{"compound": "Rb2HfCl6", "space_group": "R-3", "method": "AM05", "relative permittivity εr (electronic contribution, averaged over directions)": 2.894, "long-wavelength refractive index n∞ averaged over polarisation directions": 1.701, "Δn (ne − no)": 0.000}
{"compound": "BaSrPtO3", "space_group": "C2/m", "method": "PBEsol", "remark": "doubtful", "relative permittivity εr (electronic contribution, averaged over directions)": 6.343, "long-wavelength refractive index n∞ averaged over polarisation directions": 2.519}
{"compound": "Ba2SrCaTa2O9", "space_group": "P-3m1", "method": "r2SCAN+D3(BJ)", "relative permittivity εr (electronic contribution, averaged over directions)": 4.151, "long-wavelength refractive index n∞ averaged over polarisation directions": 2.037, "Δn (ne − no)": -0.027}
{"compound": "NaCd2GaS4", "space_group": "I-42m", "method": "r2SCAN", "relative permittivity εr (electronic contribution, averaged over directions)": 4.829, "long-wavelength refractive index n∞ averaged over polarisation directions": 2.197, "Δn (ne − no)": -0.012}
{"compound": "CsNaPdH2", "space_group": "I4mm", "system": "+1.5% (001) biaxial strain, out-of-plane dimension fixed", "method": "PBEsol", "remark": "doubtful", "relative permittivity εr (electronic contribution, averaged over directions)": 7.858, "long-wavelength refractive index n∞ averaged over polarisation directions": 2.803}
{"compound": "Rb2CaMgBi2", "space_group": "P-4m2", "method": "SOGGA", "remark": "doubtful", "relative permittivity εr (electronic contribution, averaged over directions)": 8.905, "long-wavelength refractive index n∞ averaged over polarisation directions": 2.984}
{"compound": "Ba3GeS3O2", "space_group": "Cmm2", "method": "PBEsol", "relative permittivity εr (electronic contribution, averaged over directions)": 4.698, "long-wavelength refractive index n∞ averaged over polarisation directions": 2.167}
{"compound": "Mg2CdZn3Te6", "space_group": "P3m1", "system": "+2.4% biaxial strain in the (0001) plane, other dimensions held", "method": "PBEsol", "remark": "doubtful", "relative permittivity εr (electronic contribution, averaged over directions)": 7.889, "long-wavelength refractive index n∞ averaged over polarisation directions": 2.809}
{"compound": "BeSiN2", "space_group": "I-42d", "method": "PBEsol", "relative permittivity εr (electronic contribution, averaged over directions)": 4.443, "long-wavelength refractive index n∞ averaged over polarisation directions": 2.108, "Δn (ne − no)": -0.041}
{"compound": "Zn2Sn2Se3Te", "space_group": "Cm", "method": "PBEsol", "remark": "doubtful", "relative permittivity εr (electronic contribution, averaged over directions)": 18.16, "long-wavelength refractive index n∞ averaged over polarisation directions": 4.262}
{"compound": "Ir2P2TeS", "space_group": "P21", "method": "r2SCAN+D3(BJ)-ATM", "relative permittivity εr (electronic contribution, averaged over directions)": 14.79, "long-wavelength refractive index n∞ averaged over polarisation directions": 3.846}
{"compound": "ZnC4H4O4", "space_group": "C2", "method": "r2SCAN+D3(BJ)-ATM", "relative permittivity εr (electronic contribution, averaged over directions)": 2.450, "long-wavelength refractive index n∞ averaged over polarisation directions": 1.565}
{"compound": "BeAg2I3Br", "space_group": "Cm", "method": "r2SCAN", "relative permittivity εr (electronic contribution, averaged over directions)": 3.981, "long-wavelength refractive index n∞ averaged over polarisation directions": 1.995}
{"compound": "BaSnO3", "space_group": "Pnma", "method": "PBEsol", "relative permittivity εr (electronic contribution, averaged over directions)": 3.779, "long-wavelength refractive index n∞ averaged over polarisation directions": 1.944, "lab value": "BaSnO3 (cubic perovskite, Pm-3m): electronic permittivity = 3.39 (single crystal), refractive index = 1.94 (single crystal, at 1000 nm)"}
{"compound": "Cs2RbKCl2F2", "space_group": "P2/m", "method": "r2SCAN+D3(BJ)", "relative permittivity εr (electronic contribution, averaged over directions)": 2.201, "long-wavelength refractive index n∞ averaged over polarisation directions": 1.484}
{"compound": "Li2AcBS4", "space_group": "I-42m", "method": "r2SCAN+D3(BJ)-ATM", "relative permittivity εr (electronic contribution, averaged over directions)": 5.274, "long-wavelength refractive index n∞ averaged over polarisation directions": 2.296, "Δn (ne − no)": 0.044}